{"compound": "hydrogen bromide phase III", "space_group": "Cmc2_1", "method": "HSE06", "calculated least direct gap [eV]": 5.93, "calculated band gap with spin-orbit coupling [eV]": 5.86}
{"compound": "BaSrCu2S2F2", "space_group": "P4mm", "method": "HSE06", "calculated least direct gap [eV]": 2.90, "calculated band gap with spin-orbit coupling [eV]": 2.89}
{"compound": "Mn5O8", "space_group": "C2/m", "method": "HSE06", "calculated least direct gap [eV]": 2.98}
{"compound": "Ba2AlWO6", "space_group": "I4/mmm", "method": "HSE06", "calculated least direct gap [eV]": 1.29}
{"compound": "LiSrUBr6", "space_group": "P-31c", "method": "HSE06", "calculated least direct gap [eV]": 3.24}
{"compound": "AgMn(IO3)3", "space_group": "P-1", "method": "HSE06", "calculated least direct gap [eV]": 3.40, "calculated band gap with spin-orbit coupling [eV]": 3.30}
{"compound": "Cd4OF6", "space_group": "P4_2/nmc", "method": "HSE06", "calculated least direct gap [eV]": 3.72, "calculated band gap with spin-orbit coupling [eV]": 3.69}
{"compound": "Ba2YCr3O7", "space_group": "Pmmm", "method": "r2SCAN+U", "calculated least direct gap [eV]": 1.34}
{"compound": "SiPF", "space_group": "P3m1", "method": "HSE06", "calculated least direct gap [eV]": 3.80, "calculated band gap with spin-orbit coupling [eV]": 3.35}
{"compound": "SrGaAtO6", "space_group": "P-31c", "method": "HSE06", "calculated least direct gap [eV]": 2.96, "calculated band gap with spin-orbit coupling [eV]": 2.97, "calculated least direct gap with spin-orbit coupling [eV]": 3.01}
{"compound": "LaAuTeS", "space_group": "Pbcm", "method": "HSE06", "calculated least direct gap [eV]": 1.35, "calculated band gap with spin-orbit coupling [eV]": 1.05, "calculated least direct gap with spin-orbit coupling [eV]": 1.26}
{"compound": "Rb2GeF4", "space_group": "Cmcm", "method": "HSE06", "calculated least direct gap [eV]": 3.91, "calculated band gap with spin-orbit coupling [eV]": 3.78}